DFT results

Calculations on the (310) facet of CaCu<sub>3</sub>Ni<sub>4</sub>O<sub>12</sub> (Im-3, no. 204) with DFT-r2SCAN yield a surface energy σ of 1.59 J/m2.
With DFT-r2SCAN, we obtain for CaZnF4 (I41/a) a modulus of rigidity (G) of 18 GPa and an elastic modulus of 51 GPa.
Calculations on BiInS<sub>2</sub> (Cmcm, no. 63) with DFT-r2SCAN yield a formation energy per atom of -0.38 eV/atom.
With DFT-r2SCAN, we obtain for the (0001) facet of TiGa<sub>6</sub> (P6<sub>3</sub>/mmc, no. 194) a surface energy σ of 0.89 J/m2.
Calculations on Sn<sub>5</sub>Te<sub>6</sub> (R-3m, no. 166) with rev-vdW-DF2 yield a net spin moment of 0.00 μB/atom.
With DFT-r2SCAN, we obtain for V<sub>3</sub>Co<sub>3</sub>Ga<sub>2</sub> (Pn-3m, no. 224) a crystallographic density D<sub>x</sub> of 8.08 g/cm^3, an energy relative to competing phases of 51 meV/atom, a cohesive energy of 4.49 eV/atom and an electronic density of states at the Fermi level N(E<sub>F</sub>) of 0.52 per eV per atom.
With DFT-r2SCAN, we obtain for the (101) surface of Nb5Ge3 (I4/mcm) a surface energy σ of 1.94 J/m2.
Calculations on NaGeSbTe3 (P3m1) with r²SCAN+rVV10 yield a modulus of rigidity (G) of 23 GPa and an elastic modulus of 58 GPa.
With r²SCAN+D4, we obtain for BiScTe<sub>3</sub> (R3m, no. 160) a formation energy per atom of -0.83 eV/atom.
Calculations on BaB<sub>2</sub>Se<sub>4</sub> (Cccm, no. 66) with the RPA on the volume (on r²SCAN's orbitals) yield a V<sub>0</sub> (RPA) of 24.36 Å³/atom.
With r²SCAN+rVV10, we obtain for Ca<sub>5</sub>Bi<sub>2</sub>Se<sub>2</sub>S<sub>6</sub> (P-3m1, no. 164) a modulus of rigidity (G) of 29 GPa and an elastic modulus of 73 GPa.
With DFT-r2SCAN, we obtain for the (010) surface of TiGeSi (C2/c) a vacuum work function of 4.61 eV.